UFeGa (P-62m): theory against experiment

Lattice constant a. Calculations give 6.433 Å with DFT (PBEsol). In the lab it is 6.731 Å (Fe2P type).

Lattice constant c. Calculations give 3.916 Å with DFT (PBEsol). Measurements give 3.903 Å (Fe2P type) and 3.901 Å (Fe2P type).